DFT results

Formula  Symmetry  System  Functional  Result  measured
Lu2Ni2In  P4/mbm  -  HSE  calculated band-gap energy 0.00 eV  -
(010) Al₂O₃ surface  P2₁/c  film thickness 12.0 Å  GGA-PBEsol  surface energy σ 1.29 J/m²  Al2O3 (phase not stated): mean surface energy 0.905 J/m² (face)